Computed values

MnRu3Ge8 [P4/mmm]; r2SCAN; formation energy: -0.09 eV atom⁻¹